Simulation summary

Fe8Co2Cu in No. 12
functional: DFT (r2SCAN)
rigidity modulus: 85 GPa
modulus of elasticity: 221 GPa

defect chalcopyrite cadmium thiogallate
functional: r2SCAN+rVV10
bulk elastic modulus: 46 GPa

(100)-oriented Ca3Rh4Ge13 surface in No. 223
functional: DFT (r2SCAN)
surface energy σ: 0.88 J/m2

(001)-oriented Y3SiTe2 surface in No. 71
functional: r2SCAN+rVV10
surface energy σ: 0.76 J/m2

calcium hydroxide-II
functional: derived from diffusion Monte Carlo on cohesion (with LDA's fixed nodes) and from the RPA on formation and cohesion (on r2SCAN's orbitals)
amount by which the random phase approximation underestimates the cohesive energy: 0.19 eV/atom

Mg6MnO8 in Fm-3m
functional: hybrid DFT (HSE06)
Young's modulus calculated with HSE06: 272 GPa
rigidity modulus: 112.8 GPa
B: 153 GPa
minimum shear modulus: 95.2 GPa
Pugh ratio (K/G): 1.36

Fe3NiAs4 in Pm
functional: DFT (r2SCAN)
density ρ: 7.77 g/cm^3
signed distance to the hull of all other phases (positive above): 32 meV/atom
E_coh: 3.90 eV/atom
electronic DOS g(E_F): 0.23 per eV per atom

Ti3Mo3B4 in No. 38, double counting: fixed, bands: r2scan, kelvin: 600
functional: r2SCAN+DMFT at 600 K with a fixed double counting, paramagnetic
DMFT spectral gap in the paramagnetic state: 0.0 eV
correlation-induced mass enhancement calculated with DMFT: 1.09
Sommerfeld constant per formula unit calculated within DMFT: 6.3 mJ/(mol K²)
DMFT persistent local moment: 0.07 μ_B
instantaneous on-site magnetic moment m_inst (DMFT): 1.715 μ_B

InAsTe3 in No. 160
functional: hybrid DFT (HSE06)
remark: without spin-orbit coupling
calculated bandgap energy: 0.17 eV

ZnSnF6 in R-3
functional: r2SCAN+rVV10
magnetic moment: 0.00 μ_B/atom

Ti2SiN in No. 194
functional: the RPA on formation and cohesion (on r2SCAN's orbitals)
remark: from hcp Ti
formation energy E_f at the RPA level: -1.197 eV/atom

Zr2Nb in No. 129
functional: DFT (r2SCAN)
bulk elastic modulus: 106 GPa